Computed values

| formula | space group | theory | result |
|---|---|---|---|
| Ga2(HPO3)3 | P63/m | HSE06 | computed minimum direct band gap 7.55 eV; computed band gap including spin-orbit coupling 7.54 eV |
| K<sub>2</sub>PdRh<sub>2</sub>O<sub>6</sub> | C2/m | HSE06 | computed minimum direct band gap 2.46 eV; computed band gap including spin-orbit coupling 2.29 eV |
| TlAgHg2F8 | Pmmm | HSE06 | computed minimum direct band gap 0.28 eV; computed band gap including spin-orbit coupling 0.24 eV; computed minimum direct band gap with spin-orbit coupling 0.24 eV |
| Hg<sub>2</sub>B<sub>12</sub>H<sub>12</sub> | P2<sub>1</sub>/c | r2SCAN | computed minimum direct band gap 3.29 eV; computed band gap including spin-orbit coupling 3.29 eV |